DFT results

ordered CaCd0.5Zn0.5S2 [P4/mmm] by SevenNet-l3i5 (machine-learned potential) -> frequency of the lowest Γ-point optical mode (negative values denote imaginary frequencies) -137.9 1/cm